Simulation summary

HSE06 ΔSCF on r²SCAN geometries gives Hf on In's site next to interstitial O in InGaZnO4 (space group P2/m) (Ga and Zn ordered in rows, charge +1, on the In site with 6 O at 2.17 to 2.23 Å and the O site with 1 Ga at 1.94 Å and 3 In at 2.21 to 2.23 Å, atom: Ga with 4 O at 1.84 to 1.87 Å, 5.3 Å from the defect) (remark: such values missed their lab check, which had only other elements) a core-level Ga 2p binding-energy shift (relative to the perfect crystal) of 0.54 eV.